DFT results

Within r2SCAN+rVV10, a short-circuited metal-insulator-metal stack of hexagonal wurtzite Al₀.₆₇Sc₀.₃₃N(0001) with SrO-terminated SrIrO₃(001) on both sides (8 cation planes thick, ordered alloy with zigzag chains of the rarer cation, cubic perovskite SrIrO3 strained to fit the film, single domain, polarity named as it started, at the interface that the polarization points away from) (remark: not checked against measurements; the electrode is strained by up to 5.1%; the film didn't stay uniform, so its phase and any polarization are only the starting ones; an electrode reconstructed; an interface reacted; the film reconstructed here) is found to have a number of contacts per unit area between film Al and electrode O atoms of 2.4 per nm², a shortest contact distance between film Al and electrode O atoms of 1.73 Å, an avg. contact length, film Al to electrode O of 1.74 Å, a number of contacts per unit area between film Sc and electrode O atoms of 2.4 per nm², a shortest contact distance between film Sc and electrode O atoms of 1.89 Å and an avg. contact length, film Sc to electrode O of 1.91 Å. Within r2SCAN+rVV10, a shorted capacitor of wurtzite Al0.67Sc0.33N (0001) between SrO-ended SrMoO3(001) electrodes (8 cation planes thick, ordered alloy with zigzag chains of the rarer cation, cubic perovskite SrMoO3 strained to fit the film, abrupt single-domain model, at the interface that the polarization points toward) (remark: not checked against measurements; an electrode reconstructed) is found to have a number of contacts per unit area between film Al and electrode O atoms of 4.8 per nm², a shortest contact distance between film Al and electrode O atoms of 1.77 Å, an avg. contact length, film Al to electrode O of 1.78 Å, a number of contacts per unit area between film Sc and electrode O atoms of 1.2 per nm², a shortest contact distance between film Sc and electrode O atoms of 1.93 Å and an avg. contact length, film Sc to electrode O of 1.93 Å. a shorted capacitor of wurtzite AlN (0001) between NbO2-ended SrNbO3(001) electrodes (8 cation planes thick, cubic perovskite SrNbO3 strained to fit the film, abrupt single-domain model, at the interface that the polarization points toward) was studied in r2SCAN+rVV10 (remark: not checked against measurements; the electrode is strained by up to 5.7%; an electrode reconstructed), where its number of contacts per unit area between film Al and electrode O atoms equals 8.0 per nm², its shortest contact distance between film Al and electrode O atoms equals 1.80 Å, its avg. contact length, film Al to electrode O equals 1.83 Å, its number of contacts per unit area between film Al and electrode Nb atoms equals 17.3 per nm², its shortest contact distance between film Al and electrode Nb atoms equals 2.74 Å and its avg. contact length, film Al to electrode Nb equals 3.10 Å. Within r2SCAN+rVV10, a shorted capacitor of tetragonal (P4mm) BaTiO3 (001) between SrO-ended SrRuO3(001) electrodes (17 cation planes thick, ending in TiO2, cubic perovskite SrRuO3 strained to fit the film, abrupt single-domain model, with Al in place of all the outermost cations at its top interface, polarized toward the top interface, reached by spontaneous reversal from the opposite polarity, at the interface that the polarization points toward) (remark: not checked against measurements) is found to have a number of contacts per unit area between film Al and electrode O atoms of 6.4 per nm², a shortest contact distance between film Al and electrode O atoms of 1.91 Å, an avg. contact length, film Al to electrode O of 1.91 Å, a number of contacts per unit area between film O and electrode Sr atoms of 25.4 per nm², a shortest contact distance between film O and electrode Sr atoms of 2.58 Å and an avg. contact length, film O to electrode Sr of 2.58 Å.